formula; space group; method; remark; result
LiIrS2; R-3m; vdW-DF-cx; -; theoretical band-gap energy 1.01 eV
Be3HgTe4; P-43m, cubic; GLLB-SC; -; theoretical band-gap energy 1.59 eV
BiP4Sb3Se4; P1, triclinic; MACE-MPA-0+D3(BJ) (machine-learned potential); -; E_form 0.00 eV per atom
BaSnSr; F-43m, cubic; r²SCAN; without LO-TO splitting; highest optical phonon frequency at Γ 101 cm^-1